First-principles data

Crystal	Space group	System	Method	Remark	Result
TaZrHfSe6	-	freestanding sheet	PW91	-	density of states within about 0.4 eV of the Fermi level 0.324 states/eV per atom
cubic TiS2	-	(001) slab, 12.0 Å thick	r2SCAN meta-GGA	-	electron affinity 5.94 eV
HfSSe	P21/m	sheet, 2 layers	rev-vdW-DF2	-	ionization potential 6.07 eV
NaSbO2	#15	(001) slab, 6.6 Å thick	r2SCAN meta-GGA	-	ionization potential 4.95 eV
NiCo2Si6	#139	(100) slab, 7.6 Å thick	PET-OMat-S (machine-learned potential)	-	surface energy 1.54 J/m2
NbTaP2	#25	-	PW91	doubtful: the average over energy may be far from the value at the Fermi level itself, and can even change the other way	density of states within about 0.4 eV of the Fermi level 0.256 states/eV per atom
AlGaIn2P4	#156	-	DFT (PBE)	-	lattice constant a 4.042 Å; lattice constant c 13.34 Å
GaLiS2	#164	-	PW91	doubtful: it includes the strain energy of another functional's geometry	formation energy -0.88 eV/atom